First-principles data

RPBE//rev-vdW-DF2 run on cyclo[C(CH3)CH2CHCHCHCH] adsorbed on Mo(110) (remark: the same calculation in rev-vdW-DF2 missed its lab check) finished: energy of formation from CH4(g) and H2(g) = 7.27 eV
optB88-vdW//rev-vdW-DF2 run on SiBrCl adsorbed on the (110) facet of Mo3Si with Si as the terminating layer (remark: the same calculation in rev-vdW-DF2 missed its lab check) finished: formation energy relative to HCl(g), SiH4(g), HBr(g) and H2(g) = -2.69 eV
DD-PBE0 run on F interstitial in amorphous In-Ga-Zn-O (In:Ga:Zn = 1:3:6), fluoride site at q = -1, F–Zn bond lengths 2.00, 2.14 and 2.30 Å, EF at the CBM, referenced to ½F2 (remark: a learned potential made the glass; not checked against measurements; one site in one model) finished: formation energy in charge state -1 = -4.00 eV
RPBE//rev-vdW-DF2 run on MoO2(HCl)(NH2)Cl adsorbed on Mo/N-terminated β-Mo2N(001) (remark: the same calculation in rev-vdW-DF2 missed its lab check; some starts fell apart, so it may be short-lived) finished: E_f [Mo(s)/HCl(g)/NH3(g)/H2O(g)/H2(g) references] = -3.79 eV
r²SCAN run on peroxy linkage formed by self-trapped holes (charge state +2) in an amorphous oxide of In and Ga in the atomic ratio 2:1, in the few-Å vicinity of a VBM O atom, initially threefold coordinated (Ga 1.82 Å, In 2.11 Å, In 2.25 Å), electron chemical potential at the CBM, w.r.t. the pristine film (remark: a learned potential made the glass; not checked against measurements, and a related check on crystals missed; one site in one model) finished: formation energy in charge state +2 = 2.69 eV
RPBE//rev-vdW-DF2 run on CHCHCHCCCHO/Ru(10-11) (remark: the same calculation in rev-vdW-DF2 missed its lab check) finished: formation energy relative to CH4(g), H2O(g) and H2(g) = 7.35 eV
HSE run on interstitial H near the a-HfO2/a-In3GaZn2O8 interface, d = 3.6 Å from interface 2 into a-In3GaZn2O8, bonding: 1 O (q = +1), 1 Ga + 1 In (q = -1), EF = VBM of a-In3GaZn2O8, reference: molecular H2 (remark: one site in one model; not checked against measurements) finished: defect formation energy in charge state +1 = -2.78 eV
optB88-vdW//rev-vdW-DF2 run on IrO(hfac) adsorbed on Ir(111), hfac: hexafluoroacetylacetonate (remark: the same calculation in rev-vdW-DF2 missed its lab check) finished: E_f [Ir(s)/H2O(g)/CH4(g)/HF(g)/H2(g) references] = 9.97 eV
r²SCAN run on interstitial H near the a-ZrO2/a-Al2O3 interface, host a-Al2O3, depth from interface 1: 1.7 Å, bonded neighbors: 1 O at q = +1, 1 Al at q = -1, Fermi level: VBM of a-ZrO2, reservoir: H2 molecules (remark: one site in one model; the H stays a proton, with its electrons on the stack's own atoms; not checked against measurements) finished: defect formation energy in charge state 0 = 1.43 eV
HISS run on fluorine interstitial (F_i) in a-InGaZnO4 quenched at a rate of 3 K/ps, site of a threefold-coordinated fluoride anion at charge -1, F bound to Ga at 1.93 Å and Zn at 2.12 and 2.23 Å, EF at the bottom of the conduction band, with respect to ½F2 (remark: a learned potential made the glass; not checked against measurements; one site in one model) finished: formation energy in charge state -1 = -3.37 eV
rev-vdW-DF2 run on PH2/IrAl(110) with mixed Al/Ir termination (remark: this method missed its lab check) finished: energy of formation from PH3(g) and H2(g) = -1.97 eV
HSE06 (relaxed in HSE06) run on F_O in amorphous In-Ga-Zn-O (In:Ga:Zn = 1:2:1), where the host O had bonds of 1.86 Å to Ga and 2.06 and 2.16 Å to In, Fermi level at the bottom of the conduction band, with respect to 1/2 F2 and 1/2 O2 (remark: a learned potential made the glass; not checked against measurements; one site in one model; may include the glass's own relaxation; the ion has left its site, so it's more like an interstitial near a neutral vacancy) finished: formation energy in charge state -1 = -0.07 eV
rev-vdW-DF2 run on Co(CH3CH(CH2)NC(CH3)NCH(CH3)CH3)(iPr-amd) adsorbed on Co(0001), iPr-amd: N,N'-diisopropylacetamidinate (remark: this method missed its lab check) finished: energy of formation from Co(s), CH4(g), NH3(g) and H2(g) = 12.23 eV
optB88-vdW//rev-vdW-DF2 run on CHNH2 adsorbed on Si-terminated C49-TiSi2(021) (axes a < c < b) (remark: the same calculation in rev-vdW-DF2 missed its lab check) finished: formation energy relative to CH4(g), NH3(g) and H2(g) = 0.90 eV
HSE run on C interstitial at SiO2/4H-SiC interfaces on the two polar faces, 0.7 Å into the 4H-SiC from interface 2, the C face, (000-1), of 4H-SiC against SiO2, bonded to 1 C + 3 Si at charge +2, bonded to 1 C + 1 H + 2 Si at charge -2, Fermi level at the VBM of 4H-SiC, against graphite (remark: one site in one model; the defect moves or rebonds away from this site; its depth differs with its charge; not checked against measurements) finished: defect formation energy in charge state -1 = 6.62 eV, defect formation energy in charge state -2 = 10.28 eV
DD-PBE0 run on F_O in amorphous In-Ga-Zn-O (In:Ga:Zn = 5:1:6), mean across sites, EF at CBM, reservoirs ½F2 and ½O2 (remark: a learned potential made the glass; not checked against measurements; some sites trap no further electrons) finished: formation energy in charge state +1 = -0.98 eV